Task: estimate the DFT (r2SCAN) result for NbRh5Zn2 (I4/mmm).
Answer: permittivity at 633 nm (ε1) -0.76 and permittivity at 633 nm (ε2) 40

Task: estimate the DFT (r2SCAN) result for K₅NaBr₆ (C2/m).
Answer: r2SCAN gap without the coupling 5.07 eV

Q: What does r2SCAN+U give for MgNiPdF₆ (P4₂nm)?
A: The shear modulus is 34.6 GPa, the Young's modulus is 93.9 GPa, the Poisson ratio is 0.36, the density is 4.66 g/cm³, the hydrostatic bulk modulus is 109 GPa and the universal anisotropy index is 3.4.

Task: estimate the DFT (r2SCAN) result for CaYb₂O₄ (Pnma).
Answer: field gradient Vzz (Ca) 1.44 ×10²¹ V/m², field gradient's asymmetry (Ca) 0.03, quadrupole coupling size (Ca) 1.43 MHz and highest NQR line (Ca) 0.305 MHz

Task: estimate the DFT (r2SCAN) result for Ag₅Au₆Sb (Immm).
Answer: formation energy -0.03 eV per atom

Task: estimate the r2SCAN+rVV10 result for Rb₃GeCl₇ (P4/mbm).
Answer: formation energy -1.77 eV per atom

Q: What does DFT (r2SCAN) give for LaB2C (R-3m)?
A: The unscreened plasma energy of free electrons is 3.63 eV, the least unscreened plasma energy over polarisations is 2.69 eV, the lowest plasmon is 15.65 eV, the sunlight absorbed by an opaque piece is 57 %, the daylight through a 10 nm film is 38 % and the width of hyperbolic range is 0.00 eV.

Task: estimate the DFT (r2SCAN) result for LaYMg2 (P4/mmm).
Answer: mean Bader charge (La) 0.65 e, mean Bader charge (Y) 0.93 e and mean Bader charge (Mg) -0.79 e

Task: estimate the r2SCAN+rVV10 result for Rb₂(O₂)Br (C2/m).
Answer: elastic constant (C46) 1.0 GPa

Q: What does r2SCAN+rVV10 shifted to the HSE06 gap give for C14H18ClNO2 (P-1)?
A: The refractive index at long wavelengths is 1.67, the electronic permittivity is 2.79, the refractive index at 589 nm is 1.70, the birefringence at long wavelengths is 0.191, the birefringence at 589 nm is 0.211 and the Abbe number is 36.

Q: What does r2SCAN+U give for Li₇FeO₅F (P1)?
A: The effective density of valence states at 300 K is 3e+20 per cm³, the distance to the next valence band of its spin is 0.03 eV and the distance to the valence top of the other spin is 0.02 eV.

Task: estimate the hybrid DFT (HSE06) result for AlCrSnO6 (P42nm).
Answer: theoretical least direct gap 1.12 eV

Task: estimate the r2SCAN+rVV10 result for Rb₄AuI₂Cl (P2/m).
Answer: hole mass (along b) 2.7 m_e, hole mass (along a) 4.0 m_e and hole mass (normal to the ab plane) 16 m_e

Q: What does DFT (r2SCAN) give for Hf₃Zr₂In₂ (C2/m)?
A: The unscreened plasma energy of free electrons is 2.63 eV, the least unscreened plasma energy over polarisations is 2.40 eV, the lowest plasmon is 15.61 eV, the plasmonic quality −ε1/ε2 at 633 nm is 0.02, the sunlight absorbed by an opaque piece is 43 % and the daylight through a 10 nm film is 24 %.

Q: What does r2SCAN+rVV10 give for Sr4As2Se (Fd-3m)?
A: The bulk over shear modulus is 3.70, the longitudinal sound speed is 3.52 km/s, the transverse sound speed is 1.57 km/s, the mean sound speed is 1.77 km/s, the Debye temperature is 156 K and the minimum lattice thermal conductivity is 0.33 W/(m K).

Q: What does DFT (r2SCAN) give for Cu3SbS3 (P212121)?
A: The shear modulus is 17.0 GPa, the Young's modulus is 45.5 GPa, the Poisson ratio is 0.34, the density is 5.06 g/cm³, the hydrostatic bulk modulus is 43.5 GPa and the universal anisotropy index is 1.3.
In experiments on Cu3SbS3 (skinnerite, monoclinic, P21/c), the density is 5.07 g/cm³ (single crystal).

Task: estimate the DFT (r2SCAN) result for Ba2In2Ga (C2/m).
Answer: elastic constant (C11) 54.1 GPa, elastic constant (C12) 15.8 GPa, elastic constant (C13) 18.9 GPa, elastic constant (C22) 57.6 GPa, elastic constant (C23) 17.2 GPa and elastic constant (C33) 55.5 GPa

Task: estimate the DFT (r2SCAN) result for rhombohedral Y₂Fe₁₇N₃.
Answer: bulk modulus 154 GPa

Q: What does DFT (r2SCAN) give for RbRhF₅ (Imma)?
A: The nearest neighbours (Rh–F) is 1.89 Å and the nearest neighbours (Rb–F) is 2.81 Å.

Q: What does hybrid DFT (HSE06) give for C₂₄H₂₀CuN₁₄O₆ (P1̄)?
A: The theoretical band gap is 3.53 eV.

Q: What does DFT (r2SCAN) give for Ca₂InAlF₈ (P2/m)?
A: The mean Bader basin volume (Ca) is 12.6 Å³, the mean Bader basin volume (In) is 26.5 Å³, the mean Bader basin volume (Al) is 3.1 Å³ and the mean Bader basin volume (F) is 15.5 Å³.

Q: What does DFT (r2SCAN) give for Pt₈GaSi₂ (C2/m)?
A: The resistivity times mean free path along worst axis is 10.8 ×10⁻¹⁶ Ω m².

Q: What does r2SCAN+rVV10 give for BaAuSb (P6̄m2)?
A: The interband ε2 (0.5 eV) is 13, the interband ε2 (0.75 eV) is 8.7, the interband ε2 (1 eV) is 5.6, the interband ε2 (1.25 eV) is 6.0, the interband ε2 (1.5 eV) is 6.4 and the interband ε2 (2 eV) is 26.

Q: What does DFT (r2SCAN) give for Pu₂Ti₂O₅S₂ (I4/mmm)?
A: The electrons per atom (filled shells, Pu 6d) is 1.4, the band centre from the Fermi level (filled shells, Pu 6d) is -4.48 eV, the electrons per atom (filled shells, Pu 5f) is 5.2, the band centre from the Fermi level (filled shells, Pu 5f) is -1.14 eV, the electrons per atom (filled shells, Ti 3d) is 2.0 and the band centre from the Fermi level (filled shells, Ti 3d) is -5.85 eV.

Q: What does DFT (r2SCAN) give for Li4Au2ZnSn (P-4m2)?
A: The formation energy is -0.49 eV per atom.

Q: What does r2SCAN+U give for Bi₂MgNiO₆ (P2₁/c)?
A: The states at Fermi level with spin-orbit coupling is 0.08 per eV per atom.

Task: estimate the DFT (r2SCAN) result for Ti5RuZn4 (P4/mmm).
Answer: states at the Fermi level 0.32 per eV per atom

Q: What does DFT (r2SCAN) give for NdZn11 (I41/amd)?
A: The nearest neighbours (Zn–Zn) is 2.56 Å and the nearest neighbours (Nd–Zn) is 3.24 Å.

Task: estimate the r2SCAN+U result for Mn₅Ti(PO₄)₆ (P1).
Answer: bulk over shear modulus 2.43, longitudinal sound speed 7.75 km/s, transverse sound speed 4.00 km/s, mean sound speed 4.47 km/s, Debye temperature 579 K and minimum lattice thermal conductivity 1.7 W/(m K)

Q: What does DFT (r2SCAN) give for YCo2NiB (P4/mmm)?
A: The interband ε2 (0.5 eV) is 55, the interband ε2 (0.75 eV) is 45, the interband ε2 (1 eV) is 31, the interband ε2 (1.25 eV) is 29, the interband ε2 (1.5 eV) is 31 and the interband ε2 (2 eV) is 15.

Task: estimate the DFT (r2SCAN) result for CsGaUO2(PO4)2 (P-1).
Answer: field gradient Vzz (Cs) -3.38 ×10²¹ V/m², field gradient's asymmetry (Cs) 0.70, quadrupole coupling size (Cs) 0.281 MHz, highest NQR line (Cs) 0.057 MHz, field gradient Vzz (Ga) -2.20 ×10²¹ V/m² and field gradient's asymmetry (Ga) 0.60

Task: estimate the r2SCAN+U shifted to the HSE06 gap result for LiTl₃Cr₂Cl₉ (P3̄m1).
Answer: refractive index at long wavelengths 2.73, electronic permittivity 7.45, refractive index at 589 nm 1.82, birefringence at long wavelengths 1.312, birefringence at 589 nm 0.877 and onset of direct absorption at 1 per μm 0.58 eV